First-principles data

rev-vdW-DF2 predicts that SiH2Cl2 adsorbed on the silicon-terminated (112) face of tetragonal WSi2 already covered with 8.0 chlorine atoms per square nanometer (A = 1.24 nm²) (remark: this method missed its lab check on clean surfaces; the surface itself rearranges; the layer rearranges into a lower form than its reference; the layer has a lower arrangement that the search missed; may include a further rebuilding of the surface) has an adsorption energy (negative if bound) of -0.33 eV and a change in adsorption energy from the clean surface (positive if weaker) of 0.05 eV.